PBEsol gives Si lattice sites left vacant at random in scandium monosilicide (ScSi) in Cmcm (starting from ferromagnetic order, with defects on 12% of silicon positions, or 6.2 out of 100 sites in the crystal) (remark: from only two cells; relaxed without spin) a density of 3.31 g/cm³ and a volume change from the perfect crystal with as many sites (uncertain by 0.5 points or more) of -1.2 %.

rev-vdW-DF2 predicts that solid Al2(CH2SiMe3)4(dmae)2 (CH2SiMe3 has SMILES C[Si](C)(C)[CH2-]) (molecular crystal, space group C2/c, 2 formula units per primitive cell, hypothetical packing copied from the In analogue) has a density of 1.085 g/cm³ and a lattice constant along the unique axis of 17.301 Å.

rev-vdW-DF2 predicts that solid Sc(C12H19N2)3 (C12H19N2 has SMILES CC(C)N=C(C#CC1CC1)[N-]C(C)C) (molecular crystal (hypothetical), prototype: Ho analogue, space group: P-1, f.u. per primitive cell: 2, disorder: approximated by an ordered model) has a density of 1.145 g/cm³.

PBEsol gives sulfur atoms randomly occupying aluminum lattice sites in nickel monoaluminide (NiAl) in Pm-3m (concentration 24% on the aluminum sublattice, 11.8 per 100 sites overall) (remark: the lattice partly rebuilt itself on relaxing; not fully relaxed) a density of 5.91 g/cm³ and a volume change from the perfect crystal with as many sites (uncertain by 0.5 points or more) of 4.6 %.

r2SCAN+rVV10 gives Sr,W-codoped polar orthorhombic ZrO2 (Pca2₁) with 6.25% Sr and 6.25% W on the cation sites (fully relaxed Zr28Sr2W2O64 supercell, one special quasi-random structure) a density of 6.218 g/cm³ and an effective polar phonon frequency of 282 cm-1.

r2SCAN+rVV10 gives monoclinic (P21/c) Hf0.5Zr0.5O2 with uncompensated vacancies on 3.12% of the O sites (clamped to the polar phase's (001) plane at -2% biaxial strain, in its own lowest orientation, one quasi-random Hf16Zr16O62 cell) a density of 8.221 g/cm³ and an effective polar phonon frequency of 369 cm-1.

r2SCAN+rVV10 gives Sr,Ta-codoped polar orthorhombic Hf0.5Zr0.5O2 (Pca2₁) with 3.12% Sr and 6.25% Ta on the cation sites (fully relaxed Zr15Hf14Ta2SrO64 supercell, one special quasi-random structure) a density of 8.233 g/cm³ and an effective polar phonon frequency of 303 cm-1.

r2SCAN+rVV10 gives Hf0.5Zr0.5O2:Ho (Pca2₁, 12.5% cation-site substitution, 3.12% of O sites vacant for charge balance) (fully relaxed Hf14Zr14Ho4O62 supercell, one special quasi-random structure) a density of 8.236 g/cm³ and an effective polar phonon frequency of 286 cm-1.

PBEsol gives ruthenium atoms randomly occupying nickel lattice sites in nickel monosilicide (NiSi) in Pnma (concentration 24% on the nickel sublattice, 12.0 per 100 sites overall) (remark: a cell changed shape, which a film might not allow) a density of 6.55 g/cm³ and a volume change from the perfect crystal with as many sites (uncertain by 0.5 points or more) of 3.8 %.

PBEsol gives sulfur atoms randomly occupying ruthenium lattice sites in elemental ruthenium (Ru) in P63/mmc (N_defects/N_sites = 6.2/100) a density of 12.1 g/cm³ and a volume change from the perfect crystal with as many sites (uncertain by 0.5 points or more) of 0.6 %.

PBEsol gives randomly placed In atoms on Si sites in CoSi2 in Fm-3m (12.1 per 100 lattice sites, or 18% of the Si sites) a density of 5.91 g/cm³ and a volume change from the perfect crystal with as many sites (uncertain by 0.5 points or more) of 9.7 %.

PBEsol gives ruthenium atoms randomly occupying tantalum lattice sites in elemental tantalum (Ta) in Im-3m (N_defects/N_sites = 6.0/100) a density of 17.0 g/cm³ and a volume change from the perfect crystal with as many sites (uncertain by 0.5 points or more) of -1.8 %.